First-principles data

## molybdenum–rhenium neutral-atom pair in isolation, unrestricted formalism, lowest electronic state obtained
scalar-relativistic r2SCAN results
⟨S²⟩ at 0.8 Å: 3.75
⟨S²⟩ at 0.9 Å: 1.03
⟨S²⟩ at 1 Å: 0.94
⟨S²⟩ at 1.1 Å: 0.93
⟨S²⟩ at 1.2 Å: 0.76
⟨S²⟩ at 1.3 Å: 0.75

## neon–tungsten neutral-atom pair in isolation, unrestricted formalism, lowest electronic state obtained
scalar-relativistic r2SCAN results
⟨S²⟩ at 0.6 Å: 2.01
⟨S²⟩ at 0.7 Å: 0.00
⟨S²⟩ at 0.8 Å: 0.00
⟨S²⟩ at 0.9 Å: 0.00
⟨S²⟩ at 1 Å: 0.00
⟨S²⟩ at 1.1 Å: 0.00

## an isolated pair of neutral Ge and Cd atoms, lowest electronic state found, spin-unrestricted
scalar-relativistic r2SCAN results
remark: the basis may hold a barely bound electron too tightly
⟨S²⟩ at 0.35 Å: 1.00

## neon–yttrium neutral-atom pair in isolation, unrestricted formalism, lowest electronic state obtained
scalar-relativistic r2SCAN results
⟨S²⟩ at 3 Å: 1.20
⟨S²⟩ at 3.25 Å: 1.20

## sulfur–zirconium neutral-atom pair in isolation, unrestricted formalism, lowest electronic state obtained
scalar-relativistic r2SCAN results
⟨S²⟩ at 0.5 Å: 0.00
⟨S²⟩ at 0.6 Å: 0.00
⟨S²⟩ at 0.7 Å: 0.00
⟨S²⟩ at 0.8 Å: 0.00
⟨S²⟩ at 0.9 Å: 0.00
⟨S²⟩ at 1 Å: 2.00

## beryllium–zirconium neutral-atom pair in isolation, unrestricted formalism, lowest electronic state obtained
scalar-relativistic r2SCAN results
⟨S²⟩ at 0.8 Å: 0.00
⟨S²⟩ at 0.9 Å: 0.00
⟨S²⟩ at 1 Å: 0.00
⟨S²⟩ at 1.1 Å: 0.00
⟨S²⟩ at 1.2 Å: 0.00
⟨S²⟩ at 1.3 Å: 0.00

## lithium–boron neutral-atom pair in isolation, unrestricted formalism, lowest electronic state obtained
scalar-relativistic r2SCAN results
⟨S²⟩ at 1.2 Å: 2.07
⟨S²⟩ at 1.3 Å: 2.05
⟨S²⟩ at 1.4 Å: 2.02
⟨S²⟩ at 1.5 Å: 2.01
⟨S²⟩ at 1.6 Å: 2.01
⟨S²⟩ at 1.8 Å: 2.01

## manganese–lead neutral-atom pair in isolation, unrestricted formalism, lowest electronic state obtained
scalar-relativistic r2SCAN results
⟨S²⟩ at 0.35 Å: 0.75
⟨S²⟩ at 0.4 Å: 0.76
⟨S²⟩ at 0.45 Å: 0.76
⟨S²⟩ at 0.5 Å: 0.75
⟨S²⟩ at 0.6 Å: 0.76
⟨S²⟩ at 0.7 Å: 0.77

## hydrogen–lead neutral-atom pair in isolation, unrestricted formalism, lowest electronic state obtained
scalar-relativistic r2SCAN results
⟨S²⟩ at 0.3 Å: 3.75
⟨S²⟩ at 0.35 Å: 3.75
⟨S²⟩ at 0.4 Å: 3.75
⟨S²⟩ at 0.45 Å: 3.75
⟨S²⟩ at 0.5 Å: 3.75
⟨S²⟩ at 0.6 Å: 3.75

## ruthenium–xenon neutral-atom pair in isolation, unrestricted formalism, lowest electronic state obtained
scalar-relativistic r2SCAN results
⟨S²⟩ at 2.4 Å: 2.01
⟨S²⟩ at 2.6 Å: 6.01
⟨S²⟩ at 2.8 Å: 6.01
⟨S²⟩ at 3 Å: 6.00
⟨S²⟩ at 3.25 Å: 6.00

## argon–cadmium neutral-atom pair in isolation, unrestricted formalism, lowest electronic state obtained
scalar-relativistic r2SCAN results
⟨S²⟩ at 0.7 Å: 0.00
⟨S²⟩ at 0.8 Å: 0.00
⟨S²⟩ at 0.9 Å: 0.00
⟨S²⟩ at 1 Å: 0.00
⟨S²⟩ at 1.1 Å: 0.00
⟨S²⟩ at 1.2 Å: 0.00

## lithium–thallium neutral-atom pair in isolation, unrestricted formalism, lowest electronic state obtained
scalar-relativistic r2SCAN results
⟨S²⟩ at 0.4 Å: 2.01
⟨S²⟩ at 0.45 Å: 2.01
⟨S²⟩ at 0.5 Å: 2.01
⟨S²⟩ at 0.6 Å: 2.01
⟨S²⟩ at 0.7 Å: 2.01
⟨S²⟩ at 0.8 Å: 2.01